Computed values

We ran RPBE on Ir(111) with 25% of its top-layer atoms replaced by Mo (remark: the added element's arrangement is assumed) and found that its work function is 5.2 eV. When the (110) surface of MoSi2 [I4/mmm] (axes: 3.2 × 3.2 × 7.9 Å) is calculated with optB88-vdW//rev-vdW-DF2 (remark: not checked against measurements), the work function is 4.4 eV. In the lab, MoSi2 (I4/mmm) shows a work function of 4.73 eV. We ran optB88-vdW//rev-vdW-DF2 on the (331) surface of NiSi2 [Fm-3m] (outer planes as cut: Si/Ni/Si/Si at depths of 0.0/0.3/0.6/1.2 Å) (remark: not checked against measurements) and found that its work function is 4.9 eV. Measurements on NiSi2 (Fm-3m) find a work function of 5.03 eV. When the (110) surface plane of tetragonal Mo5Si3 (pentamolybdenum trisilicide) [I4/mcm] (outer planes as cut: Si2/Mo2/Si/Mo2 at depths of 0.0/1.0/1.1/2.1 Å, axes: 9.7 × 9.7 × 4.9 Å) is calculated with RPBE//rev-vdW-DF2 (remark: not checked against measurements), the work function is 4.7 eV. We ran DFT (r2SCAN) on (111) cleavage through a layer of substitutional W on Cu sites in cubic Cu (copper) [Fm-3m] (Γ_W = 4.52 nm⁻² (1 per 4 primitive 2D cells), cell charge q = 0, cut between atomic planes spaced by 2.06 Å, post-cleavage state with W on the geometry-optimized surface) and found that its work function (of the face with W) is 4.9 eV. When the (103) surface plane of tetragonal ZrAl3 (zirconium trialuminide) [I4/mmm] (outer planes as cut: Al/Zr/Al/Al at depths of 0.0/0.5/0.8/1.2 Å, axes: 4.0 × 4.0 × 17.3 Å) is calculated with RPBE//rev-vdW-DF2 (remark: not checked against measurements), the work function is 4.1 eV. When ZrAl3 (phase not stated) is measured, the work function is 3.31 eV (1400 K, approximate). We ran RPBE//rev-vdW-DF2 on the (10-12) surface plane of hexagonal VSi2 (vanadium disilicide) [P6_222] (outer planes as cut: V/VSi/Si/Si2 at depths of 0.0/0.4/0.8/1.2 Å) (remark: not checked against measurements) and found that its work function is 3.9 eV. In the lab, VSi2 (P6222) shows a work function of 3.2 eV (298 K). When the (101) surface plane of orthorhombic TiSi2 (titanium disilicide) [Fddd] (axes: 4.8 × 8.3 × 8.5 Å) is calculated with optB88-vdW//rev-vdW-DF2 (remark: not checked against measurements), the work function is 4.4 eV. In experiments on TiSi2 (Fddd), the work function is 3.95 eV. We ran DFT (PBEsol) on Ta(110) with 25% of its top-layer atoms replaced by Sb (remark: the added element's arrangement is assumed) and found that its work function is 4.3 eV. We ran rev-vdW-DF2 on the (201) surface plane of orthorhombic HfSi (hafnium monosilicide) [Pnma] (outer planes as cut: Si/HfSi/Hf/Hf at depths of 0.0/0.6/1.2/1.4 Å, axes: 6.9 × 3.8 × 5.2 Å) (remark: not checked against measurements) and found that its work function is 4.6 eV. We ran RPBE on rescaled PBEsol geometries on the (557) surface of Ag [Fm-3m] (unreconstructed, vicinal to (111)) (remark: not checked against measurements) and found that its work function is 4.1 eV. In the lab, Ag (Fm-3m) shows a work function of 4.52 eV. When cleavage fracture along a (100) sheet of H_i defects in cubic Mo (molybdenum) [Im-3m] (hydrogen sheet of 10.07 atoms per nm², i.e. 1 per primitive 1×1 cell, uncharged cell, split between atomic planes separated by 1.58 Å, surface then relaxed with the hydrogen on it) is calculated with DFT (r2SCAN) (remark: may depend on the slab's thickness; r2SCAN probably overstates the clean faces' magnetism), the work function (of the face with H) is 4.8 eV. We ran RPBE//rev-vdW-DF2 on the (100) surface plane of tetragonal VAl3 (vanadium trialuminide) [I4/mmm] (axes: 3.8 × 3.8 × 8.3 Å) (remark: not checked against measurements) and found that its work function is 4.3 eV. When Fe(100) is calculated with r2SCAN+rVV10, the work function is 3.8 eV. When the (6 5 -1) face of cubic RuAl (ruthenium monoaluminide) [Pm-3m] (vicinal to (110), no surface reconstruction) is calculated with RPBE on rescaled PBEsol geometries (remark: not checked against measurements), the work function is 4.5 eV. We ran r2SCAN+rVV10//rev-vdW-DF2 on the (311) surface plane of cubic PtAl2 (platinum dialuminide) [Fm-3m] (outer planes as cut: Al/Pt/Al/Al at depths of 0.0/0.4/0.9/1.8 Å) (remark: not checked against measurements; the surface reconstructs far from this termination) and found that its work function is 4.4 eV.